PBEsol on HSE06 geometries gives C at the O position paired with Sn at the Si position in quartz (silica) [P3₂21] (charge +1, spin 1/2, about C1 symmetry, nucleus: Sn with 2 O at 1.97 to 2.30 Å, part of the defect, 3.03 Å from the atom with the most spin) (remark: this charge is never the stable one; the isotropic part lacks core polarization) an isotropic ¹¹⁹Sn hyperfine coupling a of -154 MHz and an axial ¹¹⁹Sn hyperfine coupling b (A∥ = a + 2b) of -52.4 MHz.

HSE06 on r2SCAN geometries gives an extra Na atom in amorphous SiO2 with one OH group to six Si (charge +1, Fermi level at mid-gap, mean over cells' lowest sites) (remark: not checked against measurements; the glass is a bond-switching model) a solution energy (against a free Na atom) of -3.36 eV.

DFT-PBEsol gives Sn impurity at the Σ7 (213̄0)[0001] symmetric tilt grain boundary in hexagonal close-packed Ru (1 solute atom per 0.61 nm²) (remark: only its sign in r2SCAN was checked against measurements; the host has moments that may be an artifact) a Rice-Wang change in the work of separation per solute atom (negative if embrittling) (solute left where the cleavage finds it) of -0.75 eV.

PW6B95-D3(BJ)//ωB97X-D3(BJ) gives the gas-phase protolysis AlF3 + (CH3)2NNH2 → Al(CH3N(CH3)NH)F2 + HF a reaction enthalpy at 298 K of 53.0 kJ/mol.

rev-vdW-DF2//r2SCAN+rVV10 predicts that the reaction H(g) + H* → H2(g) (abstraction by a radical) at a surface C atom on H-covered diamond(001)-2×1 (1.01 nm² supercell) (remark: r2SCAN+rVV10 missed its lab check on barriers) has an activation barrier (from the adsorbed state) of 0.10 eV, a transition-state energy (relative to the separated reactants) of -0.01 eV, a reverse barrier (from the adsorbed products) of 0.18 eV and an overall barrier (largest rise from any state to a later one, desorption included) of 0.10 eV.

optB88-vdW//rev-vdW-DF2 gives the reaction CH2CHCHCH* → CHCHCHCH* + H* on N/Ti-terminated TiN(100) (remark: not checked against measurements) a reaction energy (each species adsorbed separately) of 0.97 eV.

r2SCAN+rVV10 gives a Cl atom (bonded to Hf, and to Ru of the surface; one of 4 alike) of intact adsorbed HfCl4 on bare RuAl(110) (coverage 1.00 per nm²) (remark: at best metastable, as a reacted form is lower) a bond length Cl-Hf of 2.46 Å, a bond length Cl-Ru (to the surface) of 2.50 Å and a height above the adsorbate-free surface's top heavy atom of 2.6 Å.

HSE06 on r2SCAN geometries gives an O atom (neighbours Zn at 2.03 Å (which has 5 O), In at 2.09 Å (3 O), In at 2.11 Å (5 O), Zn at 2.14 Å (4 O); 2.93 Å from the defect) at an O vacancy (charge 0; the missing O was bonded to 3 In and 1 Zn; nearest metals In at 1.2 Å, Zn at 2.1 Å, In at 2.3 Å, In at 3.1 Å and In at 3.2 Å) in amorphous indium-zinc oxide (1:2 In:Zn) (remark: such values missed their lab check; a learned potential made the glass; the structure isn't a minimum in HSE06; the sign means little, as η is near 1) a quadrupole coupling C_Q of ¹⁷O of 2.91 MHz and a field-gradient asymmetry η of 0.86.

r2SCAN+rVV10 predicts that one H2 molecule in a-Si:H with 10 at.% H (H₁₂Si₁₀₈ model) (at the diffusion bottleneck of one model cell, within a ring of 15 silicon atoms, centred 1.4 Å from the nearest atom of the undistorted glass, with a closest contact of 1.62 Å between H and H) (remark: not checked against measurements; a learned potential made the glass; for the intact gas, which may also react with the glass) has a barrier to permeation (highest point of the easiest path through the glass, relative to the free gas) of 0.87 eV, a barrier to diffusion (highest point of the easiest path through the glass, relative to the lowest site) of 0.87 eV and a zero-point correction to the barrier to permeation of 0.09 eV.

r2SCAN-D4//ωB97X-D3(BJ) predicts that gaseous TaF5(CO) (name: carbonylpentafluorotantalum) (remark: not checked against measurements) has a vertical ionization energy of 13.24 eV, an adiabatic ionization energy (the cation is rearranged) of 11.06 eV, a vertical electron affinity of 0.73 eV, an adiabatic electron affinity of 1.94 eV and an anion vertical detachment energy of 2.93 eV.

r2SCAN+rVV10 with PBEsol's Born charges and ε∞ gives Zr-doped rutile TiO₂ (3 Zr replacing Ti in 8 formula units) (one stress-free SQS cell, Cm symmetry, axes of ideal rutile with a ≤ b, monodomain, T = 0 K, fixed strain) (remark: this method missed its lab check; the cell is polar, so this may be a frozen ferroelectric's response; undoped rutile TiO2 comes out much too soft) a lowest principal static permittivity of 54.8, a middle principal static permittivity of 90.6 and a highest principal static permittivity of 96.7.

PBEsol ΔSCF on HSE06 geometries predicts that a Si atom (bonded to 3 O at 1.62 to 1.63 Å and 1 Si at 2.38 Å; 1.3 Å from the defect's centre; 6.0 Å into the amorphous SiO2 from the interface) at an O vacancy (charge 0; 5.1 Å into the amorphous SiO2 from the interface) in a stack of SiO2 on Si(111) (remark: atoms' shifts narrowly missed their lab check; one small model of the interface; the frozen core made Si's shifts 12% too large in test molecules) has a core-level Si 2p binding-energy shift (relative to the same atom without the defect) of -0.57 eV, an initial-state part of the Si 2p shift (relative to the same atom without the defect) of -0.09 eV and a final-state (screening) part of the Si 2p shift (relative to the same atom without the defect) of -0.48 eV.